DFT results

formula, case, theory, remark, quadrupole coupling C_Q of ⁷¹Ga [MHz], field-gradient asymmetry η
amorphous phase of InGaZnO₄ (270 K/ps quench), "Ga atom (bonded to 4 O at 1.83 to 1.84 Å), sample 2, generated by quenching, no defect introduced", r²SCAN, "such values missed their lab check; a learned potential made the glass; the sign means little, as η is near 1", -13.2, 0.97